First-principles data

compound & space group & case & functional & largest spin moment on one atom [μB] \\
\hline
Ni23B6 & Fm-3m & Pd substituting for Ni (next to 4 Ni), 1 in 23 & GGA-PBE & 0.460 \\
Fe₃Au₅ & P2/m, No. 10 & - & DFT-LDA & 2.734 \\